{"compound": "monoclinic RuFeSe4", "space_group": "#10", "method": "LDA", "remark": "without LO-TO splitting", "ω_max(Γ) [cm-1]": 317}